Simulation summary

formula	symmetry	case	experiment	theory	result
tetragonal CdHf	No. 123	-	-	r2SCAN	net magnetic moment μ 0.00 μ_B/atom
monoclinic SnMg₇Ag₂Te₁₀(110) surface	No. 3	-	-	r²SCAN+rVV10	surface energy σ 0.46 J/m²
tetragonal VS	No. 132	-	-	r²SCAN+rVV10	net magnetic moment μ 0.00 μ_B/atom
triclinic Cu₃₁YCa₁₆O₆₄	No. 2	-	-	r²SCAN+U	formation enthalpy -1.53 eV atom⁻¹
orthorhombic Pt₃Ir₅Mo(130) surface	No. 44	-	-	r2SCAN	WF 5.40 eV
Ti2ZnN	Cmcm	-	-	r2SCAN	mean atomic volume 12.6 Å^3/atom
TiVO4	Pma2	(110) surface	-	r2SCAN	surface energy σ 0.60 J/m²
CsSrHf6N9	C2	-	-	r2SCAN	calculated density 9.25 g/cm³; crystal binding energy relative to isolated atoms 6.60 eV atom⁻¹
cubic TaBaO₃	No. 221	compare: mixture	-	BEEF-vdW against the same mixture relaxed again	formation energy from competing phases (BEEF-vdW) 60 meV per atom
CdI2-type SiS2	P-3m1	-	SiS2 (Ibam): density = 2020 kg/m³, or 2.02 g/cm³ (298 K)	HSE06+D3	calculated lowest direct bandgap 2.89 eV; calculated density 2.97 g/cm³; formation energy with respect to competing phases 39 meV per atom
tetragonal Sn₄Ba₉O₁₇	No. 82	interstitial oxygen	-	r2SCAN	E_bind (single O interstitial) 0.60 eV; ΔV_rel(O_i) 5.8 Å3; change in total cell magnetisation on addition of one oxygen atom 0.00 μ_B
orthorhombic In₂Ba₂O₅	No. 55	-	-	PET-MAD corrected by r²SCAN+U, by classical dynamics	Ea for O diffusion (2% O-site vacancies, DFT-corrected MLIP-MD) 0.92 eV; log₁₀ Dtr of O (or upper bound) at 1200 K for a vacancy fraction of 2% on its sublattice (classical MD, DFT-corrected potential) -6.40 cm²/s; log O-ion conductivity (or upper bound) at 1200 K with 2% O vacancies -0.88 log₁₀ of S/cm
orthorhombic Sn₂KI₄Cl(023) surface	No. 63	-	-	r2SCAN	surface energy σ 0.08 J/m²
BaLuGaO2Se2	Pnma	-	-	r²SCAN+rVV10	calculated density 6.11 g/cm³; formation energy with respect to competing phases 232 meV per atom; crystal binding energy relative to isolated atoms 5.28 eV atom⁻¹
tetragonal H₂SiCO	No. 83	-	-	r²SCAN+rVV10	calculated density 1.93 g/cm³; formation energy with respect to competing phases 39 meV per atom; crystal binding energy relative to isolated atoms 5.08 eV atom⁻¹
cubic GaCuHf	No. 216	-	-	r2SCAN	calculated density 10.01 g/cm³; formation energy with respect to competing phases 94 meV per atom; crystal binding energy relative to isolated atoms 4.74 eV atom⁻¹; density of states at the Fermi energy 0.04 per eV per atom
cubic AuNb₃	No. 223	-	-	r2SCAN	calculated density 11.12 g/cm³; formation energy with respect to competing phases 5 meV per atom; crystal binding energy relative to isolated atoms 5.81 eV atom⁻¹; density of states at the Fermi energy 1.39 per eV per atom
tetragonal Ac₂BaS₄	No. 122	-	-	HSE06	calculated energy band gap 3.35 eV
ε-ZrH₂(112) surface	No. 139	-	-	r2SCAN	WF 3.37 eV
monoclinic MoKN₂	No. 15	-	-	r²SCAN+rVV10	calculated density 3.78 g/cm³; formation energy with respect to competing phases 68 meV per atom; crystal binding energy relative to isolated atoms 4.67 eV atom⁻¹
NaGeB3	R-3m	-	-	PBEsol's harmonic phonons	fixed-lattice zero-point renormalisation (ZPR) of the bandgap -190 meV; phonon-induced band gap shift at 300 K excluding thermal expansion -256 meV
orthorhombic Be₂GeSiN₄	No. 31	-	-	r2SCAN	mean atomic volume 8.8 Å^3/atom
ZnScInSnO6	R3	-	-	r2SCAN	B0 186 GPa
cubic NbTi₇N₈	No. 225	dilute O dopant	-	r2SCAN	N-site substitutional solution enthalpy of O -3.90 eV; ΔH_sol(O on N site) at saturation 0.27 eV; volume change per O atom substituting for N 1.0 Å3